Relaxed structures from a DFT study of Zn on Si's site next to interstitial F in Si (Fd-3m)

They can include metastable forms and reference structures, such as a clean host or a free molecule. Learned potentials proposed many of the starting structures, and made any amorphous part.

A periodic cell (FSi255Zn, charge -1), relaxed in r2SCAN:
257
Lattice="-10.8885 10.8885 10.8885 10.8885 -10.8885 10.8885 10.8885 10.8885 -10.8885" pbc="T T T"
Si 10.889 8.168 -8.166
Si 8.165 10.886 -8.165
Si 9.53 6.811 -6.805
Si 6.803 9.525 -6.805
Si 9.526 12.248 -6.803
Si 10.885 5.446 -5.442
Si 8.167 8.168 -5.441
Si 13.607 8.165 -5.445
Si 10.887 10.888 -5.441
Si 9.523 4.082 -4.084
Si 6.804 6.803 -4.085
Si 12.244 6.809 -4.08
Si 4.083 9.526 -4.084
Si 9.525 9.53 -4.078
Si 6.795 12.25 -4.091
Si 4.08 14.975 -4.082
Si 4.076 4.139 -4.028
Si 13.607 5.418 -2.75
Si 5.444 2.727 -2.723
Si 10.886 2.723 -2.721
Si 8.166 5.446 -2.719
Si 2.722 5.484 -2.682
Si 5.445 8.167 -2.72
Si 10.89 8.176 -2.711
Si 2.724 10.889 -2.723
Si 8.152 10.894 -2.731
Si 5.44 13.613 -2.724
Si 2.716 16.321 -2.708
Si 9.533 1.361 -1.352
Si 14.967 1.359 -1.36
Si 20.412 1.359 -1.358
Si 1.365 4.081 -1.36
Si 6.804 4.083 -1.359
Si 12.246 4.084 -1.361
Si 17.7 4.071 -1.369
Si 9.526 6.81 -1.356
Si 14.988 6.759 -1.41
Si 1.363 9.531 -1.359
Si 6.806 9.527 -1.361
Si 4.083 12.249 -1.36
Si 9.516 12.24 -1.371
Si 1.361 14.963 -1.351
Si 6.802 14.972 -1.361
Si 4.08 17.694 -1.363
Si 4.083 6.831 -1.334
Si 13.61 8.096 -0.066
Si 10.892 0 0.004
Si 16.321 -0.001 0.01
Si 2.725 2.719 -0.001
Si 8.167 2.725 0.002
Si 13.608 2.722 -0.002
Si 19.057 2.716 0.003
Si 0.01 5.436 0.002
Si 5.444 5.448 0.004
Si 16.341 5.426 -0.009
Si 10.89 5.45 0.005
Si 2.722 8.184 0.018
Si 8.169 8.173 0.008
Si 0.001 10.89 0
Si 5.446 10.889 0.001
Si 2.721 13.604 0.006
Si 5.439 16.336 -0.001
Si 2.717 19.056 -0.003
Si 4.071 -1.352 1.358
Si 14.968 -1.366 1.364
Si 1.361 1.358 1.358
Si 6.803 1.361 1.359
Si 12.25 1.361 1.363
Si 17.691 1.359 1.364
Si -1.345 4.066 1.361
Si 4.082 4.082 1.361
Si 9.525 4.086 1.363
Si 14.972 4.08 1.36
Si 1.362 6.806 1.365
Si 6.805 6.806 1.363
Si 12.247 6.809 1.375
Si -1.357 9.525 1.359
Si 4.085 9.537 1.372
Si 9.535 9.531 1.368
Si 1.359 12.248 1.367
Si 6.809 12.249 1.36
Si 4.082 14.971 1.361
Si 1.358 17.693 1.36
Si 5.425 -2.705 2.721
Si 2.715 0.002 2.722
Si 8.165 0.001 2.719
Si 13.614 0 2.717
Si 0.008 2.712 2.725
Si 5.436 2.715 2.722
Si 10.887 2.725 2.721
Si 16.333 2.722 2.723
Si -2.694 5.417 2.724
Si 2.722 5.443 2.725
Si 8.151 5.432 2.727
Si 13.61 5.44 2.721
Si 0 8.165 2.724
Si 5.445 8.167 2.726
Si 10.872 8.16 2.746
Si 2.72 10.891 2.728
Si 8.17 10.891 2.726
Si -0.005 13.61 2.724
Si 5.444 13.608 2.718
Si -2.718 16.338 2.728
Si 2.718 16.332 2.72
Si 9.524 -4.08 4.079
Si 1.358 -1.36 4.084
Si 6.802 -1.357 4.08
Si 12.262 -1.366 4.069
Si 4.076 1.359 4.084
Si 9.527 1.362 4.08
Si 14.968 1.361 4.081
Si -4.085 4.084 4.085
Si 1.359 4.084 4.086
Si 6.793 4.074 4.082
Si 12.246 4.084 4.085
Si -1.365 6.809 4.087
Si 4.083 6.805 4.085
Si 9.512 6.788 4.076
Si 14.957 6.809 4.084
Si 1.359 9.529 4.084
Si 6.808 9.527 4.085
Si -1.366 12.249 4.084
Si 4.084 12.247 4.082
Si 1.357 14.972 4.084
Si 6.803 14.97 4.078
Si 4.078 17.694 4.081
Si 12.175 9.48 4.156
Si 10.887 -5.438 5.444
Si 8.17 -2.719 5.434
Si 13.615 -2.725 5.442
Si 5.443 0.002 5.442
Si 10.912 0.003 5.419
Si 16.327 0 5.439
Si -2.724 2.722 5.445
Si 2.719 2.722 5.448
Si 8.164 2.723 5.442
Si 13.61 2.725 5.444
Si -0.004 5.446 5.446
Si 5.441 5.44 5.447
Si 10.885 5.446 5.446
Si -2.735 8.176 5.441
Si 2.72 8.168 5.442
Si 8.167 8.164 5.449
Si -0.005 10.888 5.444
Si 5.444 10.885 5.445
Si -2.729 13.609 5.445
Si 2.718 13.601 5.436
Si 8.163 13.606 5.443
Si -5.443 16.326 5.445
Si 5.441 16.324 5.433
Si 13.586 8.16 5.458
Si 10.846 10.865 5.485
Si 6.814 -4.097 6.784
Si 12.253 -4.08 6.807
Si 4.084 -1.364 6.8
Si 9.565 -1.363 6.766
Si 1.359 1.36 6.809
Si 6.804 1.364 6.802
Si 12.252 1.362 6.804
Si -1.362 4.082 6.808
Si 4.08 4.082 6.809
Si 9.526 4.083 6.806
Si -4.09 6.81 6.806
Si 1.359 6.811 6.801
Si 6.803 6.804 6.806
Si 12.255 6.789 6.819
Si -1.367 9.53 6.807
Si 4.082 9.525 6.807
Si 9.488 9.536 6.844
Si -4.075 12.24 6.815
Si 1.358 12.248 6.805
Si 6.801 12.247 6.808
Si 4.082 14.956 6.789
Si 5.458 -2.737 8.136
Si 8.228 0.008 8.103
Si 10.888 -8.17 8.169
Si 8.171 -5.45 8.161
Si 10.898 -2.719 8.161
Si 2.725 -0.004 8.164
Si -0.002 2.721 8.172
Si 5.436 2.716 8.175
Si 10.889 2.723 8.167
Si -2.726 5.446 8.165
Si 2.715 5.45 8.161
Si 8.162 5.441 8.17
Si -5.454 8.173 8.162
Si -0.005 8.168 8.164
Si 5.44 8.162 8.17
Si 10.883 8.164 8.164
Si -2.715 10.894 8.179
Si 2.719 10.886 8.166
Si 8.136 10.887 8.195
Si 5.44 13.604 8.163
Si 6.913 -1.395 9.418
Si 9.547 -4.097 9.517
Si 1.36 -1.344 9.54
Si 4.081 1.345 9.538
Si 9.529 1.364 9.527
Si 1.375 4.079 9.522
Si 6.799 4.08 9.533
Si -1.36 6.803 9.527
Si 4.08 6.799 9.529
Si 9.525 6.804 9.528
Si -4.084 9.527 9.525
Si 1.359 9.525 9.528
Si 6.786 9.525 9.545
Si 12.246 9.527 9.523
Si -6.806 12.249 9.523
Si 5.592 -0.03 10.739
Si 8.195 -2.737 10.873
Si -0.011 0.029 10.899
Si -2.723 2.727 10.887
Si 2.698 2.711 10.904
Si 8.156 2.716 10.895
Si -0.002 5.438 10.886
Si 5.433 5.434 10.898
Si 10.884 5.44 10.89
Si -2.726 8.167 10.886
Si 2.719 8.162 10.889
Si 8.161 8.162 10.892
Si -5.446 10.889 10.885
Si 10.886 10.885 10.887
Si 4.381 -1.605 11.953
Si 6.856 -4.132 12.231
Si 1.252 1.456 12.246
Si -4.111 6.831 12.248
Si 1.36 6.798 12.248
Si -1.362 9.526 12.248
Si 9.525 9.525 12.249
Si 6.793 1.345 12.25
Si -1.417 4.138 12.255
Si 4.074 4.067 12.257
Si 9.522 4.082 12.251
Si 6.802 6.799 12.251
F 3.586 -0.445 12.766
Si 5.512 -2.796 13.608
Si 8.167 -0.004 13.606
Si 5.427 2.71 13.634
Si -0.072 2.792 13.599
Si 2.716 5.436 13.615
Si -2.763 5.483 13.609
Si 0.001 8.164 13.605
Si 5.443 8.162 13.612
Zn 2.261 0.435 14.07
Si 6.79 -1.344 14.97
Si -1.359 1.365 14.977
Si 1.351 4.085 14.981
Si 6.809 4.079 14.957
Si 4.083 6.798 14.971
Si 4.083 1.459 15.082
Si 5.438 -5.438 16.33
Si 5.431 0.029 16.341
Si 2.731 2.794 16.405
Si 4.075 -1.357 17.685
Si 1.354 1.365 17.691
Si -1.359 4.079 17.69
Si 2.716 0.003 19.05
